With RPBE + defect scattering theory, we obtain for Al-site Si in Al3Ti (I4/mmm, no. 139) (the 4d Al site, D022 structure) (remark: not checked against measurements) a Tr(Δρ_0)/(3c) (c → 0) of 1.34 μΩ cm per at.%. Calculations on CH3N(CH3)CHO* + O* -> CH3N(CH3)CO* + OH* on Cu (111) with rev-vdW-DF2 (remark: not checked against measurements) yield a reaction energy relative to isolated adsorbed species, without coadsorbate interactions of -0.16 eV. Calculations on an O–vacancy defect pair (O_{N}–V_{Al}) in AlN (in its lowest form at each charge) with DD-r2SCAN (remark: not checked against measurements) yield a lowest principal value of the force dipole tensor at defect charge q = -1, Fermi level at the top of the valence band (positive when it dilates the crystal) of -3.5 eV, an elastic dipole tensor, middle principal component, q = -1, E_F at VBM, positive if the defect expands the lattice of 5.8 eV and a highest elastic dipole principal value for the defect with charge -1, Fermi level at the top of the valence band (expansion positive) of 10.3 eV. With RPBE//r2SCAN+rVV10, we obtain for the ligand transfer F* + Si(CH3)4 → CH3* + SiF(CH3)3, which hands CH3 to a top Hf atom (originally bonded to 6 F) on HfF4(100) (1.52 nm² cell) (remark: not checked against measurements) an adsorption energy before reaction (negative if bound) of 0.46 eV, an overall reaction energy, separated reactants to separated products of 0.80 eV, a reaction energy before product desorption, relative to the separated reactants of 1.09 eV and an energy to desorb the gaseous product of -0.28 eV. Calculations on Hf-site Co in ordered Hf0.5Zr0.5O2 (Pc, no. 7) (net spin 2 μB at charge +1 and 3 μB at charge 0, in a metastable form at charge 0) with DD-r2SCAN + one-dimensional multiphonon theory with HSE06 coupling (remark: the same atoms are lower as another defect; the carrier changes its orbital on the way; a real capture probably passes through an excited state; the host also self-traps holes; such values missed their lab check badly, and real capture can be far faster) yield a direct multiphonon hole capture cross-section at 300 K, charge state 0 of 9.8e-15 cm². With ωB97M-V//ωB97X-D3(BJ), we obtain for gaseous SiH(NH2)2 (name: diamidohydridosilicon) a silicon 3p content of the orbital containing the added electron in the relaxed negative ion of 61 %, a silicon 3s content of the orbital containing the added electron in the relaxed negative ion of 22 %, a hydrogen 1s content of the orbital containing the added electron in the relaxed negative ion of 9 % and a root-mean-square orbital radius r_rms of the excess electron (relaxed anion) of 1.8 Å. Calculations on the band of the rock of SiH3 bonded to Si (mixed with the motion of the slab's own bonds; 2 modes per cell) at the reacting site after the step SiH3Cl(g) → SiH3* + Cl* (at two bonded surface atoms (bare Si and bare Si)) on otherwise H-saturated Si(110) surface (1.3 nm² cell) with rev-vdW-DF2 (remark: not checked against measurements; the product may have lower forms) yield an IR band intensity per simulation cell (electric field along the surface normal) of 3.3 km/mol. Calculations on a single Rh adatom at an A step (with a square microfacet) of Ru(0001) with DFT-PBEsol (remark: the same calculation in r2SCAN+rVV10 missed its lab check on barriers) yield a terrace hopping barrier, upper terrace of 0.521 eV, a ledge diffusion barrier, hopping at the foot of the step of 0.969 eV, a step-descent barrier by hopping, from the upper step edge of 0.908 eV, an ES barrier for descent by hopping, E_saddle(step) − E_saddle(terrace) of 0.440 eV, a step-descent barrier by exchange, from the upper step edge of 0.724 eV and an Ehrlich-Schwoebel (ES) barrier, exchange mechanism, as descent saddle minus terrace saddle of 0.257 eV. Calculations on an In atom (with a share of the trapped electrons; neighbours O at 2.16, 2.21 and 2.46 Å; nearest metal Ga at 3.00 Å; 1.43 Å from the defect) at an O vacancy (charge 0; the missing O was bonded to 3 In and 1 Ga; nearest metals In at 1.4 Å, Ga at 2.1 Å, In at 2.3 Å, In at 2.6 Å and Zn at 3.3 Å) in amorphous In-Ga-Zn oxide (In:Ga:Zn = 3:2:1) with LAK on r2SCAN geometries (remark: such values missed their lab check, which had only other elements; a learned potential made the glass; it may ionize in a larger cell; the sign means little, as η is near 1) yield a ¹¹⁵In quadrupolar coupling constant C_Q of -281 MHz and an EFG tensor asymmetry of 0.98. With DFT (r2SCAN), we obtain for diffusion of interstitial H in TaB2 (P6/mmm, no. 191) (remark: not checked against measurements; the real crystal is probably full of vacancies, unlike this ideal one) an activation barrier for 3D migration neglecting zero-point vibrational energy of 1.17 eV and a migration energy for three-dimensional diffusion including zero-point energy of 1.16 eV. With harmonic transition-state theory on RPBE//rev-vdW-DF2, we obtain for the elementary step N2H4* + F* ⟶ NH2NH* + HF* on F-precovered Mo(110) at 10.7 F per nm² (1.12 nm² cell) (remark: the layer rearranges into a higher form than its reference, and a lower one may exist; the layer has a lower arrangement that the search missed) a log10(k_f/s⁻¹) at 200 °C, per site at unit coverages of -1.6, a log10(k_f/s⁻¹) at 300 °C, per site at unit coverages of 0.9 and a log10(k_f/s⁻¹) at 400 °C, per site at unit coverages of 2.7. With r2SCAN on HSE06 geometries, we obtain for Si-site Mn in 4H-SiC (P6_3mc, no. 186) (4H polytype, charge 0, spin 3/2, on the hexagonal site of Si, about C3v symmetry, nucleus: Mn with 4 C at 1.96 to 2.00 Å, part of the defect and with the most spin) (remark: may be spin-contaminated) a ∫(ρ↑ − ρ↓) dV over the atom's Voronoi cell of 3.046 electrons.